Within r2SCAN+rVV10, the reaction Si-O + HCl → Si-Cl + H-O of one molecule with one Si-O bond in compacted amorphous SiO2 (at one 1.65 Å bond picked for a low product, with the attacked Si bonded to 4 O, and the leaving O to 2 Si at an angle of 123° to the bond, with the molecule beside it, before it reacts) (remark: the glass is a bond-switching model) is found to have a Si–O distance for the scissile bond (attacked to departing atom) of 1.65 Å, a distance of the molecule's chlorine atom from the attacked silicon atom of 3.54 Å, a distance d(Cl–H) between the molecule's Cl and the H being transferred of 1.29 Å and an interatomic distance between the departing O and the migrating H of 3.00 Å.